Calculated properties

crystal	symmetry	system	functional	remark	result
Er1 Zn12	No. 139	-	DFT (r2SCAN)	-	ħω_max 36 meV
C1 N2 Zn1	No. 166	hole carriers	HSE06 + spin-orbit coupling	-	thermopower at 600 K for a doping level of 1e+18 cm⁻³ 787 uV/K; thermopower at 600 K for a doping level of 1e+19 cm⁻³ 588 uV/K; thermopower at 600 K for a doping level of 1e+20 cm⁻³ 390 uV/K; thermopower at 600 K for a doping level of 1e+21 cm⁻³ 194 uV/K
Cu2 S1 Se3 Si1 Zn1	No. 8	hole carriers	r2SCAN + spin-orbit coupling	The undoped crystal's own electrons and holes change the coefficient by 10 μV/K or more up to 10¹⁸ per cm³ at 900 K, and the second set's often at heavier doping and lower temperature too. Those values hang on the gap, and on giving electrons and holes the same relaxation time. r2SCAN usually makes a gap too narrow. HSE06 gives these bands a gap of 1.75 eV	maximum S²σ/τ at room temperature 17 ×10¹⁰ W/(m K² s); maximum S²σ/τ at 600 K 47 ×10¹⁰ W/(m K² s); maximum S²σ/τ at 900 K 71 ×10¹⁰ W/(m K² s)
ordered MgGe0.5Si0.5N2	No. 31	at T = 600 K	DFT (r2SCAN)	-	a-axis phonon thermal conductivity κph 32 W/mK; κph ∥ b 19 W/mK; c-axis lattice thermal conductivity 30 W/mK